First-principles data

## wurtzite gallium nitride (P6₃mc), complex formed by the fluorine interstitial and manganese substituting for gallium, charge +1, spin 1, about Cs symmetry, nucleus: Ga with 4 N at 1.93 to 1.98 Å, 3.23 Å from the atom with the most spin, mean of 2 alike
PBEsol on HSE06 geometries results
remark: may be spin-contaminated
⁶⁹Ga nuclear quadrupole coupling eQV_zz/h: 19.1 MHz
net unpaired spin inside the atomic Voronoi polyhedron: 0.005 electrons